Calculated properties

Formula  Space group  Functional  Result
hexagonal Hf6MnSi2  P-62m  r²SCAN with spin–orbit coupling  orbital magnetic moment of manganese with spins along c -0.046 μ_B; Mn orbital magnetic moment (spin quantization axis along a) -0.045 μ_B
monoclinic SrLaO2At  P21/m  r²SCAN+rVV10 shifted to the HSE06 gap  direct absorption edge (α = 1 μm⁻¹) 4.14 eV; calculated onset–gap separation (E_onset − E_gap) 0.07 eV; direct absorption edge (α = 10 μm⁻¹) 5.00 eV; coefficient of direct absorption for 589 nm light 0.00 per μm; ideal solar conversion efficiency of a 0.5 micron thick PV cell without phonon-assisted absorption 0.0 %